DFT results

MoAs in P-6m2 was studied in r²SCAN, where its modulus of rigidity (G) equals 118 GPa and its Young's modulus equals 295 GPa.
Tb$_2$Ni$_2$Al in Immm, orthorhombic was studied in r²SCAN, where its modulus of rigidity (G) equals 38 GPa and its Young's modulus equals 100 GPa.